Simulation summary

We ran r²SCAN+rVV10 on TiMo2S4Se2 [P-3m1, No. 164] and found that its C33 is 42.95 GPa, its C44 is 15.58 GPa and its Hill-averaged Poisson ratio is 0.209.